At the r2SCAN+rVV10//rev-vdW-DF2 level, SiH4 adsorbed on Ni(111) (remark: the same calculation in rev-vdW-DF2 missed its lab check on binding energies; some starts fell apart, so it may be short-lived) shows a harmonic Gibbs free energy of adsorption at 10 Pa and 200 °C of -1.19 eV, a harmonic Gibbs free energy of adsorption at 10 Pa and 300 °C of -0.98 eV and a harmonic Gibbs free energy of adsorption at 10 Pa and 400 °C of -0.77 eV.

At the rev-vdW-DF2 level, outward migration of nitrogen at Ru(0001) (adsorbate density 5.2 N nm⁻² (3/cell), subsurface-to-surface path of the weakest-bound atom between its lowest-energy sites, initial depth up to 2.15 Å, remaining adsorbates on the surface) (remark: not checked against measurements) shows an energy barrier for the entire pathway, neglecting zero-point vibrational energy of 0.91 eV, a zero-point energy correction to the barrier of -0.04 eV and a kinetic prefactor (300 °C) of 9.7e+12 s⁻¹.

According to ωB97X-D3(BJ), gaseous GaH3(PH3)⁻ (doublet, rearranged, anion of: trihydrido(phosphine)gallium) has a minimum Ga-H distance of 1.611 angstrom and a gallium–phosphorus distance of 3.631 angstrom.

According to DFT (PBEsol), the band of the Si-H stretch of SiH2 bonded to two O (2 modes per cell) at the reacting site after the step O-SiH2I* + H2O → O-SiH2(OH)* + HI (earlier: SiH2I2 binds at O-H and loses I as HI) on α-cristobalite SiO2(101) with 4.9 single silanols per nm² (1.6 nm² cell) (remark: such values missed their lab check in r2SCAN+rVV10; the product may have lower forms) has an intensity-weighted ⟨ν̃_harm⟩ of 2186 1/cm.

At the r2SCAN+rVV10 level, layered hexagonal AlN co-doped with 12.5 cat% Ca and 12.5 cat% Si, held flat (cell and ions relaxed to zero stress, single Al36Ca6Si6N48 SQS cell) shows an average Bader charge of Al of 2.51 e, an average Bader charge of Si of 3.12 e, an average Bader charge of Ca of 1.39 e and an average Bader charge of N of -2.45 e.

According to transition-state theory on rev-vdW-DF2//r2SCAN+rVV10, the reaction [CH2O]* + HfCp2Me2 → Me* + [CH2O]Hf(C5H5)2Me* (HfCp2Me2 = bis(cyclopentadienyl)dimethylhafnium) at a full inhibitor layer of trimethoxy(propyl)silane (bound by Si(nPr)(OMe)3 → SiC5H13O2* + CH2O* + ½ H2; 2.0 per nm²) on W (110), bare (1.48 nm² periodic slab, gas held at 10 Pa) (remark: not checked against measurements; an unconfirmed saddle; the product can fall back, so it assumes a further step that takes 1 s; with estimated vibrations) has a lg(r_net / s⁻¹) per site, competing pathways excluded, T = 150 °C of -21.6, a lg(r_net / s⁻¹) per site, competing pathways excluded, T = 250 °C of -20.6 and a lg(r_net / s⁻¹) per site, competing pathways excluded, T = 350 °C of -19.9.

According to B3LYP-D4/C-PCM, the first transition state in the aqueous cleavage of the Si-H bond of Si-H at a corner of a ten-atom cage cut from silicon and capped with H, as on a (111) face (a cluster model of silicon) by OH⁻ (3 further explicit waters, etchant at 1 mol/L, associative path; at this point: Si-O forms) has a distance between the central Si and the leaving H of 1.486 angstrom, an imaginary frequency magnitude of 109 1/cm, a length of the partially formed Si-O bond of 2.526 angstrom and an angle between the forming bond and the leaving-group bond of 77 degrees.

At the HSE06 hybrid DFT level, a carbon dopant on an oxygen site in monoclinic hafnium dioxide (O site with 4 Hf ligands, mean bond length 2.20 Å, net spin moment 0 μB when the charge is 0 and 1 μB when it is -1) (remark: one charge is never the lowest (negative U); a lower electronic state was found; such values missed their lab check) shows a relaxation energy in charge state 0, from the equilibrium geometry of charge state -1 of 1.98 eV.

According to r2SCAN+rVV10, an isolated iridium adatom on the clean (0001) face of alpha-phase Al2O3 (no reaction with the surface) (remark: this method missed its lab check) has an Eb = E_slab + E_atom − E_slab+atom of 2.21 eV.

At the transition-state theory on r2SCAN+rVV10 level, the reaction [O]* + Mo(NtBu)2(NMe2)2 → NMe2* + [O]Mo(NtBu)2(NMe2) (Mo(NtBu)2(NMe2)2 = bis(tert-butylimido)bis(dimethylamido)molybdenum) at a full inhibitor layer of acetic acid (bound by AcOH → C2H3O* + O* + ½ H2; 3.9 per nm²) on Mo (110), bare (1.54 nm² periodic slab, gas held at 10 Pa) (remark: not checked against measurements; no saddle was found; the products lie above the transition state; with estimated vibrations) shows a lg(r_net / s⁻¹) per site, competing pathways excluded, T = 150 °C of -29.2, a lg(r_net / s⁻¹) per site, competing pathways excluded, T = 250 °C of -23.1 and a lg(r_net / s⁻¹) per site, competing pathways excluded, T = 350 °C of -19.1.

According to optB88-vdW//rev-vdW-DF2, the reaction Sc(C2H5)Cp2* + H* → ScCp2* + C2H6* on Al/Sc-terminated Al3Sc(111) (remark: this method puts whole depositions too far uphill) has a ΔE of reaction with adsorbates at infinite separation of -0.51 eV.

At the r2SCAN meta-GGA level, an In atom (neighbours O at 2.09, 2.14, 2.17, 2.18, 2.29 and 2.29 Å; nearest metal Ga at 3.10 Å; 4.94 Å from the defect) at an O vacancy (charge +1; the missing O was bonded to 1 In, 1 Ga and 1 Zn; nearest metals Ga at 1.9 Å, Zn at 2.1 Å, Zn at 2.6 Å, In at 3.0 Å and Ga at 3.7 Å) in a-InGaZnO (In:Ga:Zn = 2:1:2) (remark: a learned potential made the glass; this form is never the stable one in HSE06) shows a s-channel spin population in the atom's projector augmented-wave sphere of 0.003 electrons, a l = 1 projected spin population in the atom's PAW augmentation sphere of 0.002 electrons and a d-orbital spin population in the atom's PAW sphere of 0.001 electrons.

At the r2SCAN meta-GGA level, Hf-substituted In2O3 (Ia-3, 6.25% of the In sublattice, dopant concentration 1.9×10²¹ cm⁻³) (periodic array of neutral dopants, site beside 6 O, at the undoped r2SCAN lattice, site symmetry 2) (remark: the same calculation in HSE06 missed its lab check; another form is close in energy, and other methods may prefer it) shows a relative SOC correction to m_opt for the undoped host with rigid bands at the same electron concentration n of 0.0 %.

According to HSE06 hybrid DFT, H_i in a-InGaZnO4 (quench rate 270 K/ps) (simulation cell of 168 atoms, sample ID 5) (remark: a learned potential made the glass; the activation energy is too high, to judge by measurements; the highest saddle's energy is only estimated) has a long-range migration enthalpy Em from the ground-state site, q = +1 of 1.13 eV.

According to r2SCAN+rVV10, the oxygen interstitial in t-tellurium has a d_min(O–Te), q = 0 of 1.98 angstrom.

According to PBE0-D3(BJ)//ωB97X-D3(BJ), the gas-phase dissociation SiH3(CH2Ph) → SiH2(CH2Ph) + H (remark: not checked against measurements) has a bond strength (BDE, 0 K) of 3.70 eV.